Simulation summary

[HSE06] C occupying one Si site near the interface between (11̄00)-oriented 4H-SiC and its SiO₂ overlayer, 4-coordinated site (all O) in amorphous SiO₂, 5.8 Å away from interface 1 (remark: one site in one model; includes a wider rearrangement of the stack; not converged with the cell's size; its depth differs with its charge; this method missed its lab check; includes rebonding): E_vert(+1 → 0) − EV in 4H-SiC = 1.87 eV, lattice relaxation energy following the vertical +1 → 0 transition = 1.87 eV, ΔQ (+1/0) = 17.0 amu^½ Å
[HSE06] a Si vacancy near the interface of Al2O3 on 4H-SiC(0001), 3.3 Å into the 4H-SiC from interface 1, the Si face, (0001), of 4H-SiC against Al2O3, at a site bonded to 4 C (remark: one site in one model; a metastable level; the defect moves or rebonds away from this site; this method missed its lab check; includes rebonding): E_vert(0 → -1) − EV in 4H-SiC = 3.14 eV, lattice relaxation energy following the vertical 0 → -1 transition = 1.04 eV, E_vert(-1 → 0) − EV in 4H-SiC = 1.01 eV, lattice relaxation energy following the vertical -1 → 0 transition = 1.09 eV, ΔQ (0/-1) = 10.1 amu^½ Å